Computed values

tetragonal Pd5Zn2Al (space group I4/mmm), (100) surface plane, 8.0 Å film by HSE (remark: doubtful: it includes the strain energy of another functional's geometry) -> γ_surf 1.39 J m-2
YSc2Zn (space group P4/mmm), Ni substituting for Zn, 1 in 8 by HSE -> electronic density of states near the Fermi level (within about 0.4 eV) 0.859 states/eV per atom
Ba3WO5Cl2 (space group P21/m), neutral W vacancy, 44-atom cell by r2SCAN+D3(BJ)-ATM -> total magnetization of the cell 2 μ_B, largest local magnetic moment (spin contribution) 0.500 μ_B
Ti4Mn3Fe (space group P4/mmm), V substituting for Ti (next to 8 Mn), 1 in 16 by r²SCAN (remark: doubtful) -> cell parameter a 3.000 Å, c-axis length 11.98 Å, ⟨d⟩ from the doped site to its 8 NNs 2.557 Å, volume change per atom -0.575 %
SrGa6 (space group P4/mmm), neutral Sr interstitial, 28-atom cell by GGA-PBEsol -> electronic density of states near the Fermi level (within about 0.4 eV) 0.281 states/eV per atom
tetragonal Ga5Al2PAs6 (space group I-4m2) by r²SCAN -> theoretical largest energy gap near the Fermi level 1.344 eV, theoretical energy separation between the highest filled and lowest empty states 1.344 eV
hexagonal ZrRh6Ge4 (space group P-6m2), neutral Zr-on-Ge antisite (9-fold site), 33-atom cell, from the pure elements by r²SCAN -> energy of formation 0.80 eV
hexagonal Ta2IrAl3 (space group P63/mmc), (10-10) surface plane, 4.4 Å film by r2SCAN+D3(BJ)-ATM+SOC -> electronic density of states near the Fermi level (within about 0.2 eV) 0.785 states/eV per atom
CaSc4Pd5, (110) film, about 9 Å thick (on the ordered crystal's own axes), with Sr for the outermost Ca by GGA-PBEsol -> work function φ 3.29 eV
MgYPt4Al2, (11-20) film, about 9 Å thick (on the ordered crystal's own axes), with Li for the outermost Mg by HSE -> theoretical band gap 0.00 eV
cubic Rb2WBr6 (space group Fm-3m), (111) surface plane, 11.9 Å film by GGA-PBEsol -> theoretical band gap 0.00 eV
TaRh (space group Pmma), (001) surface, 14.3 Å film by r²SCAN -> γ_surf 2.52 J m-2
tetragonal TiWRh3Co3 (space group P-4m2), neutral W-on-Co antisite (next to 2 Co, 6 Rh, 2 Ti and 2 W), 32-atom cell, from the pure elements by BEEF-vdW (remark: doubtful: it includes the strain energy of another functional's geometry) -> energy of formation 1.29 eV
tetragonal CoPt5Ni4 (space group P4/mmm) by DFT-LDA (remark: doubtful: it includes the strain energy of another functional's geometry) -> formation energy per atom -0.07 eV atom⁻¹
indium orthovanadate-V by B1WC -> theoretical band gap 3.01 eV
monoclinic ordered Si0.5Ge0.5 (space group Cm) by DFT-LDA (remark: doubtful: it includes the strain energy of another functional's geometry) -> formation energy per atom 0.02 eV atom⁻¹
L12 Pt3Ag (space group Pm-3m), Be substituting for Ag, 1 in 8 by HSE -> electronic density of states near the Fermi level (within about 0.4 eV) 0.594 states/eV per atom
Zr2Ti2VN5 (space group I4mm), neutral V-on-Zr antisite (site 1 of 2), 50-atom cell, from the pure elements by MACE-MPA-0 (machine-learned potential) -> energy of formation 1.18 eV
orthorhombic Hf3InP (space group Cmcm) by HSEsol -> electronic density of states near the Fermi level (within about 0.4 eV) 0.486 states/eV per atom
trigonal ordered ZnSe0.5Te0.5 (space group P3m1), neutral Te-on-Se antisite, 36-atom cell by HSE -> mean outward NN displacement Δr around the defect 0.131 Å, greatest distance moved by any host atom 0.145 Å
triclinic RbBr2Cl (space group P-1), substitutional Se impurity at the Br site (4-fold site), 1 in 12 by PBEsol+D3(BJ) (remark: doubtful: it includes the strain energy of another functional's geometry) -> substitutional energy 1.63 eV
tetragonal Ag2MnSnS4 (space group I-4) by optPBE-vdW -> largest local magnetic moment (spin contribution) 4.146 μ_B
monoclinic Ca2WO5 (space group C2), (001) surface plane, 16.1 Å film by SevenNet-0 (machine-learned potential) -> γ_surf 0.62 J m-2
Mg3La3PdIn2, (10-10) film, about 13 Å thick (on the ordered crystal's own axes) by MS0 -> work function φ 3.00 eV
Fe2Ge, (110) film, about 11 Å thick, with Ru for the outermost Fe by GGA-PBEsol -> nearest-neighbor distance averaged over all atoms 2.474 Å, thickness t measured between outermost atomic centres 9.483 Å, nearest-neighbor distance between a substituted site and the rest of the film 2.463 Å
hexagonal Sc4AlN3 (space group P63/mmc) by GGA-PBEsol -> electronic density of states near the Fermi level (within about 0.4 eV) 0.283 states/eV per atom, modulus of rigidity (Hill average) 107.6 GPa, Young's modulus (Voigt–Reuss–Hill average) 258.6 GPa, second-order elastic constant C11 305.4 GPa, second-order elastic constant C12 81.77 GPa, second-order elastic constant C13 61.48 GPa
tetragonal ScZrRuAg (space group P4mm), (110) surface plane, 9.0 Å film by r2SCAN+D3(BJ) -> theoretical band gap 0.00 eV
tetragonal Li2AcBS4 (space group I-42m) by GGA-PBEsol -> Debye temperature derived from elastic moduli 359.0 K
tetragonal Pt2AgGa (space group P4/mmm), substitutional Ge impurity at the Ga site, 1 in 8 by GGA-PBEsol -> electronic density of states near the Fermi level (within about 0.4 eV) 0.260 states/eV per atom
orthorhombic cobalt(II) tellurite (space group Pnma) by GGA-PBEsol (remark: not the ground state) -> largest local magnetic moment (spin contribution) 2.491 μ_B
tetragonal TaNbIn (space group I4mm), (100) surface plane, 3.5 Å film by r²SCAN -> nearest-neighbor distance averaged over all atoms 2.678 Å, z_max − z_min of the slab's atomic positions 1.653 Å, shortest interatomic distance 2.578 Å
Sr7Bi3O2 (space group I4/mmm), Pb substituting for Sr (site 3 of 3), 1 in 14 by HSE -> electronic density of states near the Fermi level (within about 0.4 eV) 0.220 states/eV per atom